Computed values

| Crystal | Space group | System | Theory | Plasma energy of the free electrons [eV] |
|---|---|---|---|---|
| Sc4TiN5 (scandium titanium nitride) | I4/m, #87 | wavelength: 555, thickness: 200 | PBEsol, from the optical spectrum | 4.16 |
| ZrIrGe | Pnma | wavelength: 633, thickness: 10 | r2SCAN, from the optical spectrum | 2.97 |
| TaAl5 | P6322 | - | r2SCAN, from the optical spectrum | 3.87 |
| La6Ir2O (lanthanum iridium oxide) | P21/c, #14 | - | r2SCAN, from the optical spectrum | 1.62 |
| Sc3Te4 (scandium telluride) | R3m, #160 | - | r2SCAN, from the optical spectrum | 2.18 |
| Y5GaSn2 | I4/mcm | - | r2SCAN, from the optical spectrum | 1.87 |
| intermetallic Sc6Fe2Al | Immm, #71 | - | r2SCAN, from the optical spectrum | 1.62 |
| Ca2Ho3Se6 (calcium holmium selenide) | C2/m, #12 | - | r2SCAN+rVV10, from the optical spectrum | 2.92 |
| Pd8Te (palladium telluride) | I4/mmm, #139 | - | r2SCAN, from the optical spectrum | 4.37 |
| NiSbO4 | Cmmm, #65 | - | r2SCAN, from the optical spectrum | 2.33 |
| intermetallic Ca3Pd2Bi3 | Cmcm, #63 | - | r2SCAN, from the optical spectrum | 2.58 |
| CrB-type LaGa | Cmcm, #63 | wavelength: 633, thickness: 10 | PBEsol, from the optical spectrum | 2.70 |
| YZr2N3 (yttrium zirconium nitride) | I4/mmm, #139 | - | r2SCAN, from the optical spectrum | 6.29 |
| Ti5Si3C | P63/mcm | - | r2SCAN, from the optical spectrum | 3.11 |
| Mn3As (manganese arsenide) | Cmcm, #63 | - | r2SCAN, from the optical spectrum | 2.23 |
| intermetallic Ba3Pt2 | R-3, #148 | - | r2SCAN, from the optical spectrum | 1.79 |